Simulation summary

V_P near the interface of an Al2O3 layer on the In-terminated InP(001) surface, 7.9 Å into the InP from interface 2, the lower cation-terminated (001) face of InP against Al2O3, at a site bonded to 4 In | r2SCAN (remark: one site in one model; shallow levels aren't counted) | energetically favoured charge state with EF at the top of the InP valence band: 3 e | equilibrium charge state with EF at the conduction band edge of InP: -1 e